Calculated properties

When NaLiMg2F6 (No. 38) is calculated with DFT-r2SCAN, the directionally averaged hole effective mass (harmonic mean) is 2.307 m_0.

We ran DFT-PBE on LuAl3O6 (R3) and found that its directionally averaged hole effective mass (harmonic mean) is 2.407 m_0.

We ran DFT-PBEsol on high quartz (SiO2) (+3% biaxial strain in the (0001) plane) (remark: doubtful) and found that its directionally averaged hole effective mass (harmonic mean) is 2.508 m_0.

We ran optB86b-vdW on Ca4NSbBr2 (No. 119) (at 1 GPa) (remark: doubtful) and found that its directionally averaged hole effective mass (harmonic mean) is 0.876 m_0.